DFT results

## intermetallic TiNiCu$_{2}$, thin (001)-oriented layer, ~10 Å slab cut parallel to {001} of the tetragonal parent structure, with Ag occupying the outermost Cu sites
SOGGA results
work function: 4.31 eV

## tantalum vanadium silicide (TaV$_{2}$Si$_{6}$) (space group C222), (001) facet, slab thickness = 19.2 Å
DFT-LDA results
work function: 4.52 eV

## intermetallic Ba$_{5}$AgZn$_{4}$ (space group P4/mmm), (101) facet, slab thickness = 11.8 Å
DFT (PBEsol) results
work function: 2.78 eV

## intermetallic CaZrIr$_{2}$ (space group P4/mmm), (110) facet, slab thickness = 11.4 Å
DFT (PBEsol) results
work function: 3.76 eV

## intermetallic ZrAu$_{2}$Ga (space group Fm$\bar{3}$m), (110) facet, slab thickness = 4.6 Å
HSE06 hybrid DFT results
work function: 4.21 eV

## intermetallic WIrCo$_{2}$, thin (010)-oriented layer, t$_{film}$ ≈ 9 Å, surface ∥ parent {10-10}_hex, Ni replacing the outermost Ir
DFT (PBEsol) results
work function: 4.94 eV

## intermetallic PdHg (space group P2$_{1}$3), (001) facet, slab thickness = 10.4 Å
r2SCAN+D3(BJ)-ATM+SOC results
work function: 4.65 eV

## scandium indium oxide (ScInO) (space group R$\bar{3}$m), (10$\bar{1}$1) facet, slab thickness = 11.8 Å
DFT (PBEsol) results
work function: 3.50 eV